AM05 run on Ta2GaC MAX phase (space group P63/mmc), +1% uniaxial strain along [0001] finished: electronic density of states near the Fermi level (within about 0.2 eV) = 0.372 states/eV per atom, strain energy per atom = 0.972 meV/atom, uniaxial normal stress (compression negative) = 2.256 GPa
HSEsol run on CaMgFeH6 (space group F-43m) finished: computed bandgap energy = 3.9 eV
SevenNet-0 (machine-learned potential) run on ordered Sn₀.₇₅Ge₀.₂₅S (space group Cm, monoclinic) (remark: doubtful: it includes the strain energy of another functional's geometry) finished: formation energy = -0.3 eV/atom
DFT-PBEsol run on Ge₇Si₅ (space group Cm, monoclinic), -3.6% (001) biaxial strain finished: mean in-plane stress σ_∥ (positive = tensile) = -6.438 GPa
DFT (LDA) run on ordered Cr₃Ga₀.₅Al₀.₅ (space group Pm-3, cubic) (remark: doubtful: it includes the strain energy of another functional's geometry) finished: formation energy = -0.1 eV/atom
PET-OMAD-S+D3(BJ) (machine-learned potential) run on chalcopyrite silver aluminium diselenide, -1.5% (100) biaxial strain (remark: without LO-TO splitting) finished: maximum zone-center phonon frequency (no LO-TO splitting) = 369 1/cm
MACE-MPA-0 (machine-learned potential) run on VMnBa₂Sb₄ (space group I-4m2, tetragonal), +3% (001) biaxial strain (remark: not the ground state) finished: volume per atom = 32 Å³ per atom
DFT-PBE run on V₄ErBe₈ (space group I4/mmm, tetragonal) finished: lattice constant a = 8.658 angstrom, c = 4.279 angstrom